Calculated properties

r2SCAN+rVV10 gives cubic RhSbTe in P2<sub>1</sub>3, No. 198 a shear elastic modulus of 75 GPa and a Young's modulus of 185 GPa.
r2SCAN+rVV10 predicts that Er4Sb3Se in R-3m has a shear elastic modulus of 47 GPa and a Young's modulus of 116 GPa.
DFT (r2SCAN) predicts that tetragonal CoNiSi<sub>4</sub> in P4/mmm, No. 123 has a shear elastic modulus of 88 GPa and a Young's modulus of 228 GPa.
DFT (r2SCAN) predicts that orthorhombic TmRhAl in Pnma, No. 62 has a shear elastic modulus of 39 GPa and a Young's modulus of 105 GPa.